Computed values

| Formula | System | Method | Result |
|---|---|---|---|
| antipolar orthorhombic (Pbca) ZrO2 with Sr on 3.12% of the cation sites and compensating vacancies on 1.56% of the O sites | clamped to the polar phase's (001) plane at +3% biaxial strain, in its own lowest orientation, one quasi-random Zr31SrO63 cell | r2SCAN+rVV10 | effective coordination number (ECN) of Sr 6.3; average bond distance of Sr to its bonded neighbors 2.497 angstrom; effective coordination number (ECN) of Zr 6.6; average bond distance of Zr to its bonded neighbors 2.162 angstrom; effective coordination number (ECN) of O 3.3; average bond distance of O to its bonded neighbors 2.161 angstrom |
| Pca2₁ HfO₂ with 3.12% Sr on cation sites, compensated by vacancies on 1.56% of O sites | (001) film, equibiaxial strain -1%, one SQS realization, cell contents Hf₃₁SrO₆₃ | r2SCAN+rVV10 | effective coordination number (ECN) of Sr 6.2; average bond distance of Sr to its bonded neighbors 2.425 angstrom; effective coordination number (ECN) of Hf 6.7; average bond distance of Hf to its bonded neighbors 2.121 angstrom; effective coordination number (ECN) of O 3.4; average bond distance of O to its bonded neighbors 2.121 angstrom |